| Compound | Symmetry | System | Theory | Remark | Result |
|---|---|---|---|---|---|
| GaSeH | #1 | - | rev-vdW-DF2 | - | volume 22 Å³ per atom |
| HfGaAl | #51 | - | HISS | - | calculated band gap 0.0 eV |
| Ti4IrAu | P4/mmm | - | DFT-HSE06 | - | volume 16 Å³ per atom |
| Sc₄InAl | #187 | - | DFT-PBEsol | - | lowest optical phonon at the zone centre (negative if imaginary) 77.33 cm⁻¹ |
| LaAuSe2 | Pnnm | -4.5% biaxial strain in the (010) plane, other dimensions held | DFT-HSE06 | - | mean distance to the nearest neighbour 2.569 Å; shortest distance from La to its first shell of neighbours 2.953 Å; longest distance from La to its first shell of neighbours 2.964 Å |
| WReSSe₃ | #31 | - | r²SCAN+rVV10 | - | volume 20 Å³ per atom |
| Ni₂Zn₂Ge | #164 | - | RPA@PBEsol | doubtful: it includes the strain energy of another functional's geometry | formation energy -0.2 eV per atom |
| TaAsO₅ | #129 | - | DFT-PBEsol | - | bulk modulus 138 GPa |
| CuHg₂GaSe₃S | #1 | - | DFT-HSE06 | - | electron effective mass 0.06 electron masses |
| CsBaN₃O₆ | #146 | on the lattice of CsCaN3O6 | r²SCAN+D4 | without LO-TO splitting | highest zone-center phonon 1402 cm⁻¹ |
| ScIn₃Se₆ | #146 | - | DFT-PBEsol | - | bulk modulus 67 GPa |
| LuAgSeTe | #166 | - | PET-OMat-S (machine-learned potential) | - | formation energy -1.0 eV per atom |